First-principles data

α-AlF3(01-12) with one extra AlF3 formula unit, added Al atom (originally bonded to 5 F) carrying 3 acnac (the surface has 3 F fewer; acnac = 4-iminopent-2-en-2-olate), 1.92 nm² supercell / r2SCAN+rVV10 (remark: a state may be metastable; crowded by its periodic images) / net Bader charge on the Al atom: 2.60 e / total net charge on the ligands (Bader): -2.42 e / outward displacement of the Al atom: 0.74 angstrom / shortest bond length between the Al atom and the surface: 1.81 angstrom / remaining back-bond count of the Al atom to the surface: 1